{"compound": "InN4Sc3", "space_group": "I4/mmm", "system": "C_N defect (next to 2 In and 4 Sc), x_C = 12.5%", "method": "r2SCAN meta-GGA", "remark": "doubtful: the moment doesn't fit the electron count, so bands are partly filled on this k-mesh", "total spin moment per cell [μB]": 0.525, "largest single-site spin moment (m_max) [μB]": 0.143}
{"compound": "C40 CrSi2", "space_group": "P6222", "system": "Nb_Cr defect, site fraction 1/9", "method": "mBJ", "remark": "doubtful: the moment doesn't fit the electron count, so bands are partly filled on this k-mesh", "total spin moment per cell [μB]": 0.805, "largest single-site spin moment (m_max) [μB]": 0.192}